Simulation summary

| Crystal | Space group | System | Method | Remark | Substitution energy [eV] |
|---|---|---|---|---|---|
| ordered Al0.5Ga0.5H3 | Imma | Hg-on-Al substitution, 1 in every 4 substituted | LDA | - | 2.5 |
| Ge2Si | Imma | Bi-on-Ge substitution (next to 4 Ge), 1 in every 20 substituted | PBE | doubtful: it includes the strain energy of another functional's geometry | 1.3 |
| ordered Sn0.125Si0.375Ge0.5 | Amm2 | Sb-on-Sn substitution, biaxial ε_∥ = -2% on (001), doping level 1/4 | LDA | - | 0.5 |
| stannite-type copper cadmium tin selenide | - | Sb-on-Sn substitution, 1 in every 4 substituted | SevenNet-l3i5 (machine-learned potential) | - | 0.7 |
| AgCu2Sn | P-6m2 | In-on-Sn substitution, 1 in every 8 substituted | LDA | doubtful: it includes the strain energy of another functional's geometry | 0.0 |
| Al3P2As | P3m1 | Te substituting for As, 1 in 4 | PBE | - | 1.2 |
| ordered Ge0.3Si0.7 | R3m | Al-on-Ge substitution (site 2 of 3), 1 in every 9 substituted | PBE | - | 0.7 |
| Sr2ZrSnO6 | I4/m | Bi-on-Sr substitution, 1 in every 6 substituted | PET-OMat-S+D3(BJ) (machine-learned potential) | - | 5.6 |